DFT results

At the r²SCAN level, neutral Si on the Ge site (next to 4 Ge, 5 Pd and 1 Zr) in ZrPd3Ge3Si (Pm, #6) (supercell size: 32 atoms, reference: pure elements) shows a formation energy E_f of -0.10 eV.
At the HSE12s level, CaTi2O4 (Cmcm, #63) shows a density of states N(E) averaged over approximately E_F ± 0.4 eV of 0.034 states/eV per atom.
At the r2SCAN+D3(BJ) level, a neutral Ta vacancy in TaSe2H (R3m) (28-atom cell, from the pure elements) (remark: doubtful) shows a formation energy E_f of 8.07 eV.
At the HSE level, a neutral He interstitial defect in NaO (P63/mmc, #194) (32-atom supercell, O-rich conditions) (remark: doubtful: it includes the strain energy of another functional's geometry) shows a formation energy E_f of 0.76 eV.